Computed values

* NbNiTe5 in Cmcm, No. 63, electrons in the conduction band: HSE06 + SOC Seebeck coefficient (1e+18 cm⁻³ doping, 600 K) 0 μV/K, Seebeck coefficient (1e+19 cm⁻³ doping, 600 K) 0 μV/K, Seebeck coefficient (1e+20 cm⁻³ doping, 600 K) 0 μV/K, Seebeck coefficient (1e+21 cm⁻³ doping, 600 K) 0 μV/K